Simulation summary

| Compound | Space group | System | Theory | Remark | E_surf [J/m²] | experimental value |
|---|---|---|---|---|---|---|
| CaPd₂Ge₂ | I4/mmm | (100)-oriented surface, 4.4-Å-thick slab | LDA | doubtful: it includes the strain energy of another functional's geometry | 1.16 | - |
| YPtZn | I4mm | (110)-oriented surface, 9.9-Å-thick slab | PBEsol | - | 0.97 | - |
| ZrTiSi₄ | P2₁/m | (010)-oriented surface, 7.3-Å-thick slab | PBEsol | doubtful: it includes the strain energy of another functional's geometry | 1.79 | - |
| LaPd₂Ge₂ | I4/mmm | (100)-oriented surface, 4.3-Å-thick slab | r2SCAN | doubtful: it includes the strain energy of another functional's geometry | 1.22 | - |
| In2AlAsSb2 | P3m1 | (11-20) surface, 6.7 Å film | PET-MAD-S 1.6+D3(BJ) (machine-learned potential) | - | 0.67 | - |
| calcium carbide-I | - | (110)-oriented surface, 10.8-Å-thick slab | PBEsol+D3 | doubtful: it includes the strain energy of another functional's geometry | 0.57 | - |
| antifluorite diiridium phosphide | - | (111)-oriented surface, 16.1-Å-thick slab | LDA | doubtful: it includes the strain energy of another functional's geometry | 2.65 | - |
| InGaP₂ | P3m1 | (112̄0)-oriented surface, 4.0-Å-thick slab | PBE | - | 0.43 | - |
| GdCuAl₃ | I4mm | (100)-oriented surface, 4.1-Å-thick slab | PBEsol | - | 1.46 | - |
| CdZn₄Se₅ | R3m | (112̄0)-oriented surface, 4.0-Å-thick slab | PET-OMAD-S (machine-learned potential) | - | 0.30 | - |
| TiNbRu₄Al₂ | R3̄m | (101̄0)-oriented surface, 3.7-Å-thick slab | r2SCAN | doubtful: it includes the strain energy of another functional's geometry | 2.93 | - |
| MnCoNi2 | Pmmm | (110) surface, 3.9 Å film | SevenNet-0 (machine-learned potential) | not the ground state | 1.51 | - |
| MnFePtNi | R3m | (112̄0)-oriented surface, 6.7-Å-thick slab | MACE-MPA-0 (machine-learned potential) | not the ground state | 2.06 | - |
| BaZnF4 | Cmc21 | (110) surface, 8.0 Å film | PET-MAD-S 1.6 (machine-learned potential) | - | 0.64 | - |
| MgHg₂Te₃ | I4̄m2 | (100)-oriented surface, 9.2-Å-thick slab | WC | doubtful: it includes the strain energy of another functional's geometry | 0.27 | - |
| zinc-blende GaP | F-43m | (110) surface, 15.4 Å film | MS2 | doubtful: it includes the strain energy of another functional's geometry | 0.89 | surface energy = 1.5 J/m² (single crystal, (110) face, indentation bend fracture) |